crystal  system  functional  remark  result
reaction Ir(C2H4)2(acac)* → Ir(C2H4)(acac)* + C2H4* on Ir(211) precovered with 7.7 NH per nm²  1.82 nm² cell, acac: acetylacetonate  optB88-vdW//rev-vdW-DF2  the same calculation in rev-vdW-DF2 missed its lab check on clean surfaces' barriers; the barrier may be far too high, as the path may not begin at the reactant's lowest pose; any barrier to entering the layer is left out  apparent activation energy relative to the gas-phase reactant -1.03 eV
decomposition of *Al(CH3)3 to *Al(CH3)2 and *CH3 on (CH3)3CN-modified Mo(110) ((CH3)3CN coverage 2.9 nm⁻²)  1.75 nm² of surface per periodic cell  rev-vdW-DF2  this method missed its lab check on clean surfaces' barriers; any barrier to entering the layer is left out  apparent activation energy relative to the gas-phase reactant -0.53 eV
Rh(CH2CHCH2)3* → Rh(CH2CHCH2)2* + CH2CHCH2* on Rh(111) precovered with 3.8 I atoms/nm²  1.57 nm² of surface per periodic cell  optB88-vdW//rev-vdW-DF2  the same calculation in rev-vdW-DF2 missed its lab check on clean surfaces' barriers; any barrier to entering the layer is left out; only an estimate, as no saddle converged  apparent activation energy relative to the gas-phase reactant -1.06 eV
reaction Ru(CH2CHCHCH2)(PhEt)* → Ru(PhEt)* + CH2CHCHCH2* on Ru(0001) precovered with 3.8 NH per nm²  1.59 nm² cell, PhEt: ethylbenzene  optB88-vdW//rev-vdW-DF2  the same calculation in rev-vdW-DF2 missed its lab check on clean surfaces' barriers; the barrier may be far too high, as the path may not begin at the reactant's lowest pose; DFT didn't follow the whole path  apparent activation energy relative to the gas-phase reactant -1.55 eV; ΔΔE_TS (covered − clean, each vs. gas phase) 1.11 eV